C7H11NO4 (space group No. 4) / r2SCAN+rVV10 / 11 component of the elastic stiffness tensor in Voigt notation: 22.6 GPa / 12 component of the elastic stiffness tensor in Voigt notation: 13.3 GPa / 13 component of the elastic stiffness tensor in Voigt notation: 15.2 GPa / 22 component of the elastic stiffness tensor in Voigt notation: 54.6 GPa / 23 component of the elastic stiffness tensor in Voigt notation: 12.3 GPa / 33 component of the elastic stiffness tensor in Voigt notation: 35.5 GPa
MgZnNiMnTi4O12 (space group No. 1) / r2SCAN+U / 45 component of the elastic stiffness tensor in Voigt notation: -2.3 GPa / 46 component of the elastic stiffness tensor in Voigt notation: 1.1 GPa / 56 component of the elastic stiffness tensor in Voigt notation: -17.6 GPa
Ni3Rh4Ir2 (space group No. 12) / r2SCAN meta-GGA / 46 component of the elastic stiffness tensor in Voigt notation: 4.6 GPa
elpasolite Cs2NaLuF6 / r2SCAN meta-GGA / 11 component of the elastic stiffness tensor in Voigt notation: 65.7 GPa / 12 component of the elastic stiffness tensor in Voigt notation: 26.0 GPa / 44 component of the elastic stiffness tensor in Voigt notation: 22.6 GPa
CaRuGe (space group P4/nmm) / r2SCAN meta-GGA / 11 component of the elastic stiffness tensor in Voigt notation: 156 GPa / 12 component of the elastic stiffness tensor in Voigt notation: 48.6 GPa / 13 component of the elastic stiffness tensor in Voigt notation: 43.9 GPa / 33 component of the elastic stiffness tensor in Voigt notation: 83.7 GPa / 44 component of the elastic stiffness tensor in Voigt notation: 32.7 GPa / 66 component of the elastic stiffness tensor in Voigt notation: 74.2 GPa
Ta5AuS (space group No. 216) / r2SCAN meta-GGA / 11 component of the elastic stiffness tensor in Voigt notation: 321 GPa / 12 component of the elastic stiffness tensor in Voigt notation: 138 GPa / 44 component of the elastic stiffness tensor in Voigt notation: 76.1 GPa
FeTiV4O12 (space group No. 5) / r2SCAN+U / 11 component of the elastic stiffness tensor in Voigt notation: 103 GPa / 12 component of the elastic stiffness tensor in Voigt notation: 54.2 GPa / 13 component of the elastic stiffness tensor in Voigt notation: 29.8 GPa / 22 component of the elastic stiffness tensor in Voigt notation: 103 GPa / 23 component of the elastic stiffness tensor in Voigt notation: 29.0 GPa / 33 component of the elastic stiffness tensor in Voigt notation: 89.7 GPa
Ni4Au2Si7 (space group No. 12) / r2SCAN meta-GGA / 11 component of the elastic stiffness tensor in Voigt notation: 253 GPa / 12 component of the elastic stiffness tensor in Voigt notation: 90.9 GPa / 13 component of the elastic stiffness tensor in Voigt notation: 120 GPa / 22 component of the elastic stiffness tensor in Voigt notation: 310 GPa / 23 component of the elastic stiffness tensor in Voigt notation: 110 GPa / 33 component of the elastic stiffness tensor in Voigt notation: 308 GPa
KNa2FeO3 (space group No. 62) / r2SCAN+U / 44 component of the elastic stiffness tensor in Voigt notation: 33.7 GPa / 55 component of the elastic stiffness tensor in Voigt notation: 35.1 GPa / 66 component of the elastic stiffness tensor in Voigt notation: 27.3 GPa
MnAlF5 (space group C2/c) / r2SCAN+U / 44 component of the elastic stiffness tensor in Voigt notation: 40.7 GPa / 55 component of the elastic stiffness tensor in Voigt notation: 72.9 GPa / 66 component of the elastic stiffness tensor in Voigt notation: 23.3 GPa / 15 component of the elastic stiffness tensor in Voigt notation: 61.1 GPa / 25 component of the elastic stiffness tensor in Voigt notation: -12.0 GPa / 35 component of the elastic stiffness tensor in Voigt notation: -22.3 GPa
Mg4GeS6 (space group Cc) / r2SCAN meta-GGA / 46 component of the elastic stiffness tensor in Voigt notation: -0.1 GPa
LaYIn2Se4 (space group No. 10) / r2SCAN+rVV10 / 44 component of the elastic stiffness tensor in Voigt notation: 25.0 GPa / 55 component of the elastic stiffness tensor in Voigt notation: 24.5 GPa / 66 component of the elastic stiffness tensor in Voigt notation: 25.2 GPa / 15 component of the elastic stiffness tensor in Voigt notation: -9.6 GPa / 25 component of the elastic stiffness tensor in Voigt notation: 10.3 GPa / 35 component of the elastic stiffness tensor in Voigt notation: 0.0 GPa